* RhO(MeCp) adsorbed on Rh(100): rev-vdW-DF2 (remark: a bond is so stretched that an adsorbate may be little more than its pieces) shortest bond from adsorbate Rh to surface Rh 2.57 Å, shortest bond from adsorbate C to surface Rh 2.09 Å, shortest bond from adsorbate O to surface Rh 1.89 Å, longest C-C bond length within the adsorbate 1.50 Å, Rh-H bond length within the adsorbate 1.96 Å, C-H bond length within the adsorbate 1.15 Å